Relaxed structures from a DFT study of SiF4 adsorbed on Si-terminated TaSi2(10-12) precovered with 3.9 Cl per nm²

They can include metastable forms and reference structures, such as a clean host or a free molecule. Learned potentials proposed many of the starting structures, and made any amorphous part.

A slab (Cl6F4Si61Ta27), relaxed in rev-vdW-DF2 with the first 45 atoms held:
98
Lattice="14.3049 0 0 -4.6427 10.6756 0 0 0 25" pbc="T T F"
Si 10.787 1.638 6
Si 6.519 2.264 6.038
Si -0.298 5.197 6
Si 9.74 5.822 6.038
Si 2.923 8.755 6
Si -1.344 9.381 6.038
Si 13.721 0.529 6.488
Si 2.636 4.087 6.488
Si 5.857 7.646 6.488
Ta 8.317 0.564 6.88
Si 4.068 1.101 6.86
Ta 11.538 4.123 6.88
Si 7.289 4.66 6.86
Ta 0.454 7.681 6.88
Si 10.509 8.218 6.86
Ta 0.257 3.004 7.31
Ta 3.478 6.563 7.31
Ta 6.698 10.121 7.31
Ta 1.67 0.107 7.74
Ta 4.891 3.665 7.74
Ta 8.112 7.224 7.74
Si 9.069 3.049 7.759
Si -2.015 6.607 7.759
Si 1.205 10.166 7.759
Si 12.182 1.921 8.132
Si 1.098 5.48 8.132
Si 4.319 9.038 8.132
Si 6.761 2.045 8.581
Si 2.493 2.671 8.62
Si 9.981 5.604 8.581
Si 5.714 6.229 8.62
Si -1.103 9.162 8.581
Si 8.935 9.788 8.62
Si 9.695 0.936 9.069
Si -1.389 4.494 9.069
Si 1.831 8.053 9.069
Si 0.042 1.508 9.442
Si 3.263 5.067 9.442
Si 6.483 8.625 9.442
Ta 4.291 0.971 9.461
Ta 7.512 4.53 9.461
Ta 10.733 8.088 9.461
Ta 10.536 3.411 9.891
Ta -0.548 6.97 9.891
Ta 2.672 10.528 9.891
Ta 11.948 0.518 10.285
Si 5.057 3.449 10.312
Ta 0.864 4.077 10.284
Si 8.277 7.008 10.312
Ta 4.085 7.635 10.285
Si -2.807 10.567 10.312
Si 8.184 2.321 10.699
Si 11.405 5.879 10.698
Si 0.321 9.438 10.698
Si 12.772 3.084 11.149
Si 4.909 10.203 11.149
Si 2.67 2.453 11.233
Si 5.891 6.012 11.233
Si 1.688 6.643 11.151
Si 9.112 9.57 11.233
Si 5.678 1.363 11.73
Si 8.899 4.922 11.73
Si -2.185 8.481 11.73
Ta 0.262 1.429 11.979
Ta 3.482 4.987 11.979
Ta 6.703 8.545 11.978
Si 10.424 1.879 12.163
Si -0.659 5.438 12.161
Si 2.56 8.996 12.159
Ta 3.32 0.256 12.401
Ta 6.54 3.814 12.402
Ta 9.761 7.373 12.401
Ta 7.927 0.848 12.838
Ta 11.148 4.408 12.84
Ta 0.064 7.966 12.84
Si 12.179 0.248 12.934
Si 1.093 3.804 12.937
Si 4.315 7.355 12.94
Si 4.189 2.817 13.126
Si 7.408 6.377 13.127
Si -3.676 9.936 13.127
Si 8.835 3.14 13.478
Si -2.248 6.699 13.475
Si 4.922 9.676 13.548
Si 0.973 10.257 13.477
Si 12.81 2.581 13.554
Si 1.716 6.13 13.557
Cl 3.327 1.579 14.748
Cl 6.548 5.14 14.749
Cl 9.77 8.693 14.747
Cl 6.669 0.543 15.143
Cl 9.883 4.113 15.14
Cl -1.2 7.663 15.142
F 12.901 0.666 16.539
F 6.702 9.286 16.505
F 10.348 0.982 16.604
Si 11.542 0.069 17.067
F 11.578 0.015 18.639

A slab (Cl6F4Si61Ta27), relaxed in rev-vdW-DF2 with the first 45 atoms held:
98
Lattice="14.3049 0 0 -4.6427 10.6756 0 0 0 25" pbc="T T F"
Si 10.787 1.638 6
Si 6.519 2.264 6.038
Si -0.298 5.197 6
Si 9.74 5.822 6.038
Si 2.923 8.755 6
Si -1.344 9.381 6.038
Si 13.721 0.529 6.488
Si 2.636 4.087 6.488
Si 5.857 7.646 6.488
Ta 8.317 0.564 6.88
Si 4.068 1.101 6.86
Ta 11.538 4.123 6.88
Si 7.289 4.66 6.86
Ta 0.454 7.681 6.88
Si 10.509 8.218 6.86
Ta 0.257 3.004 7.31
Ta 3.478 6.563 7.31
Ta 6.698 10.121 7.31
Ta 1.67 0.107 7.74
Ta 4.891 3.665 7.74
Ta 8.112 7.224 7.74
Si 9.069 3.049 7.759
Si -2.015 6.607 7.759
Si 1.205 10.166 7.759
Si 12.182 1.921 8.132
Si 1.098 5.48 8.132
Si 4.319 9.038 8.132
Si 6.761 2.045 8.581
Si 2.493 2.671 8.62
Si 9.981 5.604 8.581
Si 5.714 6.229 8.62
Si -1.103 9.162 8.581
Si 8.935 9.788 8.62
Si 9.695 0.936 9.069
Si -1.389 4.494 9.069
Si 1.831 8.053 9.069
Si 0.042 1.508 9.442
Si 3.263 5.067 9.442
Si 6.483 8.625 9.442
Ta 4.291 0.971 9.461
Ta 7.512 4.53 9.461
Ta 10.733 8.088 9.461
Ta 10.536 3.411 9.891
Ta -0.548 6.97 9.891
Ta 2.672 10.528 9.891
Ta 11.948 0.518 10.285
Si 5.057 3.449 10.312
Ta 0.864 4.077 10.284
Si 8.277 7.008 10.312
Ta 4.085 7.635 10.285
Si -2.807 10.567 10.312
Si 8.184 2.321 10.699
Si 11.405 5.879 10.698
Si 0.321 9.438 10.698
Si 12.772 3.084 11.149
Si 4.909 10.203 11.149
Si 2.67 2.453 11.233
Si 5.891 6.012 11.233
Si 1.689 6.643 11.151
Si 9.112 9.57 11.233
Si 5.678 1.363 11.73
Si 8.899 4.922 11.73
Si -2.185 8.481 11.73
Ta 0.262 1.429 11.979
Ta 3.482 4.987 11.979
Ta 6.703 8.545 11.978
Si 10.424 1.879 12.163
Si -0.659 5.437 12.161
Si 2.56 8.996 12.159
Ta 3.32 0.256 12.401
Ta 6.54 3.814 12.402
Ta 9.761 7.372 12.4
Ta 7.927 0.848 12.839
Ta 11.148 4.408 12.84
Ta 0.064 7.966 12.839
Si 12.179 0.248 12.934
Si 1.094 3.804 12.937
Si 4.315 7.356 12.939
Si 4.189 2.817 13.126
Si 7.409 6.377 13.127
Si -3.676 9.936 13.126
Si 8.836 3.14 13.478
Si -2.248 6.699 13.475
Si 4.923 9.677 13.549
Si 0.973 10.257 13.476
Si 12.81 2.581 13.554
Si 1.716 6.131 13.557
Cl 3.327 1.58 14.748
Cl 6.547 5.14 14.749
Cl 9.772 8.691 14.747
Cl 6.669 0.543 15.143
Cl 9.883 4.113 15.139
Cl -1.2 7.663 15.142
F 12.95 0.662 16.528
F 6.738 9.291 16.502
F 10.399 0.992 16.605
Si 11.59 0.072 17.063
F 11.635 0.018 18.635

A slab (Cl6F4Si61Ta27), relaxed in rev-vdW-DF2 with the first 45 atoms held:
98
Lattice="14.3049 0 0 -4.6427 10.6756 0 0 0 25" pbc="T T F"
Si 10.787 1.638 6
Si 6.519 2.264 6.038
Si -0.298 5.197 6
Si 9.74 5.822 6.038
Si 2.923 8.755 6
Si -1.344 9.381 6.038
Si 13.721 0.529 6.488
Si 2.636 4.087 6.488
Si 5.857 7.646 6.488
Ta 8.317 0.564 6.88
Si 4.068 1.101 6.86
Ta 11.538 4.123 6.88
Si 7.289 4.66 6.86
Ta 0.454 7.681 6.88
Si 10.509 8.218 6.86
Ta 0.257 3.004 7.31
Ta 3.478 6.563 7.31
Ta 6.698 10.121 7.31
Ta 1.67 0.107 7.74
Ta 4.891 3.665 7.74
Ta 8.112 7.224 7.74
Si 9.069 3.049 7.759
Si -2.015 6.607 7.759
Si 1.205 10.166 7.759
Si 12.182 1.921 8.132
Si 1.098 5.48 8.132
Si 4.319 9.038 8.132
Si 6.761 2.045 8.581
Si 2.493 2.671 8.62
Si 9.981 5.604 8.581
Si 5.714 6.229 8.62
Si -1.103 9.162 8.581
Si 8.935 9.788 8.62
Si 9.695 0.936 9.069
Si -1.389 4.494 9.069
Si 1.831 8.053 9.069
Si 0.042 1.508 9.442
Si 3.263 5.067 9.442
Si 6.483 8.625 9.442
Ta 4.291 0.971 9.461
Ta 7.512 4.53 9.461
Ta 10.733 8.088 9.461
Ta 10.536 3.411 9.891
Ta -0.548 6.97 9.891
Ta 2.672 10.528 9.891
Ta 11.946 0.513 10.29
Si 5.055 3.451 10.317
Ta 0.868 4.088 10.288
Si 8.275 7.012 10.303
Ta 4.088 7.633 10.284
Si -2.819 10.554 10.3
Si 8.184 2.317 10.702
Si 11.41 5.877 10.703
Si 0.31 9.445 10.694
Si 12.783 3.072 11.146
Si 1.689 6.643 11.135
Si 4.91 10.192 11.149
Si 2.664 2.452 11.238
Si 9.154 9.594 11.226
Si 5.888 6.017 11.255
Si 5.658 1.359 11.745
Si 8.896 4.92 11.732
Si -2.196 8.507 11.727
Ta 0.283 1.397 12.007
Ta 3.468 4.99 11.984
Ta 6.723 8.547 11.997
Si 10.441 1.876 12.169
Si -0.695 5.441 12.197
Si 2.541 8.995 12.165
Ta 3.29 0.252 12.39
Ta 6.54 3.809 12.407
Ta 9.764 7.384 12.368
Ta 7.917 0.848 12.845
Ta 11.148 4.416 12.846
Ta 0.069 7.945 12.807
Si 12.233 0.258 12.94
Si 1.105 3.875 12.909
Si 4.286 7.379 12.934
Si 4.169 2.82 13.133
Si 7.433 6.371 13.132
Si -3.774 9.8 13.25
Si 12.878 2.651 13.548
Si 8.839 3.136 13.474
Si -2.298 6.764 13.52
Si 0.944 10.24 13.479
Si 4.961 9.728 13.551
Si 1.85 6.236 13.722
Cl 3.287 1.586 14.736
Cl 6.532 5.136 14.741
Cl 6.643 0.54 15.132
Cl 9.883 4.103 15.14
Cl -1.12 7.62 15.152
Cl 2.215 5.868 15.779
F 6.775 8.321 16.191
F 9.206 7.481 16.301
F 8.704 10.015 16.325
Si 8.207 8.596 16.79
F 8.125 8.564 18.36

A slab (Cl6F4Si61Ta27), relaxed in rev-vdW-DF2 with the first 45 atoms held:
98
Lattice="14.3049 0 0 -4.6427 10.6756 0 0 0 25" pbc="T T F"
Si 10.787 1.638 6
Si 6.519 2.264 6.038
Si -0.298 5.197 6
Si 9.74 5.822 6.038
Si 2.923 8.755 6
Si -1.344 9.381 6.038
Si 13.721 0.529 6.488
Si 2.636 4.087 6.488
Si 5.857 7.646 6.488
Ta 8.317 0.564 6.88
Si 4.068 1.101 6.86
Ta 11.538 4.123 6.88
Si 7.289 4.66 6.86
Ta 0.454 7.681 6.88
Si 10.509 8.218 6.86
Ta 0.257 3.004 7.31
Ta 3.478 6.563 7.31
Ta 6.698 10.121 7.31
Ta 1.67 0.107 7.74
Ta 4.891 3.665 7.74
Ta 8.112 7.224 7.74
Si 9.069 3.049 7.759
Si -2.015 6.607 7.759
Si 1.205 10.166 7.759
Si 12.182 1.921 8.132
Si 1.098 5.48 8.132
Si 4.319 9.038 8.132
Si 6.761 2.045 8.581
Si 2.493 2.671 8.62
Si 9.981 5.604 8.581
Si 5.714 6.229 8.62
Si -1.103 9.162 8.581
Si 8.935 9.788 8.62
Si 9.695 0.936 9.069
Si -1.389 4.494 9.069
Si 1.831 8.053 9.069
Si 0.042 1.508 9.442
Si 3.263 5.067 9.442
Si 6.483 8.625 9.442
Ta 4.291 0.971 9.461
Ta 7.512 4.53 9.461
Ta 10.733 8.088 9.461
Ta 10.536 3.411 9.891
Ta -0.548 6.97 9.891
Ta 2.672 10.528 9.891
Ta 11.946 0.513 10.29
Si 5.055 3.451 10.317
Ta 0.868 4.088 10.288
Si 8.275 7.012 10.303
Ta 4.088 7.633 10.284
Si -2.819 10.554 10.3
Si 8.184 2.317 10.702
Si 11.411 5.877 10.703
Si 0.31 9.445 10.694
Si 12.784 3.072 11.146
Si 1.689 6.643 11.135
Si 4.911 10.192 11.149
Si 2.664 2.452 11.238
Si 9.154 9.594 11.226
Si 5.888 6.017 11.255
Si 5.658 1.359 11.745
Si 8.896 4.92 11.732
Si -2.196 8.507 11.727
Ta 0.283 1.397 12.007
Ta 3.468 4.99 11.984
Ta 6.723 8.547 11.997
Si 10.441 1.876 12.17
Si -0.694 5.441 12.197
Si 2.541 8.996 12.165
Ta 3.29 0.252 12.39
Ta 6.54 3.809 12.407
Ta 9.764 7.383 12.368
Ta 7.917 0.848 12.845
Ta 11.148 4.416 12.846
Ta 0.07 7.945 12.807
Si 12.233 0.259 12.94
Si 1.105 3.875 12.908
Si 4.286 7.38 12.933
Si 4.169 2.82 13.133
Si 7.433 6.371 13.132
Si -3.773 9.8 13.249
Si 12.88 2.652 13.548
Si 8.839 3.136 13.475
Si -2.298 6.764 13.521
Si 0.944 10.24 13.479
Si 4.963 9.729 13.551
Si 1.851 6.238 13.722
Cl 3.287 1.586 14.735
Cl 6.533 5.136 14.741
Cl 6.644 0.54 15.132
Cl 9.883 4.104 15.14
Cl -1.12 7.62 15.152
Cl 2.217 5.869 15.779
F 6.842 8.314 16.187
F 9.277 7.487 16.309
F 8.76 10.02 16.341
Si 8.269 8.594 16.796
F 8.177 8.556 18.366

A slab (Cl6F4Si61Ta27), relaxed in rev-vdW-DF2 with the first 45 atoms held:
98
Lattice="14.3049 0 0 -4.6427 10.6756 0 0 0 25" pbc="T T F"
Si 10.787 1.638 6
Si 6.519 2.264 6.038
Si -0.298 5.197 6
Si 9.74 5.822 6.038
Si 2.923 8.755 6
Si -1.344 9.381 6.038
Si 13.721 0.529 6.488
Si 2.636 4.087 6.488
Si 5.857 7.646 6.488
Ta 8.317 0.564 6.88
Si 4.068 1.101 6.86
Ta 11.538 4.123 6.88
Si 7.289 4.66 6.86
Ta 0.454 7.681 6.88
Si 10.509 8.218 6.86
Ta 0.257 3.004 7.31
Ta 3.478 6.563 7.31
Ta 6.698 10.121 7.31
Ta 1.67 0.107 7.74
Ta 4.891 3.665 7.74
Ta 8.112 7.224 7.74
Si 9.069 3.049 7.759
Si -2.015 6.607 7.759
Si 1.205 10.166 7.759
Si 12.182 1.921 8.132
Si 1.098 5.48 8.132
Si 4.319 9.038 8.132
Si 6.761 2.045 8.581
Si 2.493 2.671 8.62
Si 9.981 5.604 8.581
Si 5.714 6.229 8.62
Si -1.103 9.162 8.581
Si 8.935 9.788 8.62
Si 9.695 0.936 9.069
Si -1.389 4.494 9.069
Si 1.831 8.053 9.069
Si 0.042 1.508 9.442
Si 3.263 5.067 9.442
Si 6.483 8.625 9.442
Ta 4.291 0.971 9.461
Ta 7.512 4.53 9.461
Ta 10.733 8.088 9.461
Ta 10.536 3.411 9.891
Ta -0.548 6.97 9.891
Ta 2.672 10.528 9.891
Ta 11.951 0.515 10.284
Si 5.045 3.436 10.3
Ta 0.862 4.071 10.289
Si 8.276 7.01 10.318
Ta 4.089 7.646 10.288
Si -2.81 10.57 10.304
Si 8.173 2.328 10.694
Si 11.404 5.876 10.702
Si 0.326 9.435 10.703
Si 12.774 3.076 11.148
Si 1.699 6.63 11.145
Si 4.909 10.201 11.135
Si 2.713 2.477 11.227
Si 5.885 6.01 11.237
Si 9.111 9.577 11.259
Si 5.666 1.391 11.728
Si 8.878 4.918 11.746
Si -2.19 8.48 11.734
Ta 0.28 1.429 11.997
Ta 3.505 4.956 12.006
Ta 6.689 8.549 11.983
Si 10.404 1.879 12.163
Si -0.644 5.434 12.171
Si 2.526 8.999 12.196
Ta 3.323 0.266 12.369
Ta 6.51 3.811 12.391
Ta 9.76 7.368 12.41
Ta 7.934 0.828 12.806
Ta 11.137 4.406 12.843
Ta 0.065 7.974 12.846
Si 12.147 0.257 12.934
Si 1.151 3.819 12.933
Si 4.326 7.434 12.907
Si 7.389 6.378 13.134
Si -3.647 9.935 13.142
Si 4.087 2.681 13.253
Si 12.81 2.599 13.547
Si 8.807 3.123 13.479
Si 1.803 6.217 13.547
Si -2.245 6.693 13.476
Si 0.923 10.322 13.521
Si 5.069 9.794 13.721
Cl 6.506 5.145 14.735
Cl 9.754 8.696 14.743
Cl 9.866 4.097 15.132
Cl -1.196 7.652 15.143
Cl 6.75 0.499 15.152
Cl 5.434 9.425 15.779
F 0.646 1.724 16.271
F 2.463 3.549 16.395
F -0.021 4.198 16.509
Si 1.043 3.108 16.911
F 1.077 2.965 18.477
